Computed values

Within r2SCAN ΔSCF, a Ga atom (with a share of the trapped electrons; neighbours O at 1.86, 1.93 and 1.97 Å; nearest metal In at 2.60 Å; 2.41 Å from the defect) at an O vacancy holding one H (charge -1; as H on metal; the missing O was bonded to 1 In, 1 Ga and 2 Zn; nearest metals Ga at 1.9 Å, Zn at 2.1 Å, In at 2.3 Å, Ga at 2.4 Å and Zn at 2.5 Å) in InGaZnO4 (amorphous, quench rate = 270 K/ps) (remark: not checked against measurements; a learned potential made the glass; metals trap two of the electrons, and in HSE06 such forms are almost never as stable as charge +1; without the cell's charged background, about 0.2 eV higher per unit of positive charge) is found to have a Ga 2p core-level shift (CLS) from the mean Ga binding energy in the pristine film of -0.74 eV.